Simulation summary

## Ta5SiC6 (P31m)
MACE-MPA-0 (machine-learned potential) results
formation enthalpy: -0.24 eV per atom

## Ni3PtSi4 (Cmmm)
DFT (PBE) results
remark: doubtful: it includes the strain energy of another functional's geometry
formation enthalpy: -0.23 eV per atom

## MoGeSi (I4mm)
DFT (r2SCAN) results
formation enthalpy: -0.26 eV per atom

## Zn3MgS2Se2 (P3m1)
PET-MAD-S 1.6 (machine-learned potential) results
formation enthalpy: -1.10 eV per atom

## TaZr4C5 (I4/mmm)
MACE-MPA-0 (machine-learned potential) results
formation enthalpy: -0.84 eV per atom

## Sn4Ni3Co3S4 (Cm)
DFT (LDA) results
remark: doubtful: it includes the strain energy of another functional's geometry
formation enthalpy: -0.42 eV per atom

## LiPtGe2 (Pnnm)
DFT (PBE) results
remark: doubtful: it includes the strain energy of another functional's geometry
formation enthalpy: -0.34 eV per atom

## SnGe2Si5 (R3m)
SevenNet-0 (machine-learned potential) results
formation enthalpy: 0.06 eV per atom

## PdCoHfSi2 (I-4m2)
DFT (PBEsol) results
formation enthalpy: -0.75 eV per atom

## WRuCN (P63mc)
revTPSS results
remark: doubtful: it includes the strain energy of another functional's geometry
formation enthalpy: 0.27 eV per atom

## Sn5CdO6 (Cm)
MACE-MPA-0 (machine-learned potential) results
formation enthalpy: -1.35 eV per atom

## rhombohedral B4C
DFT (PBEsol) results
formation enthalpy: -0.03 eV per atom
experiment: formation enthalpy -17.1 kcal/mol, or -0.148 eV/atom (298 K)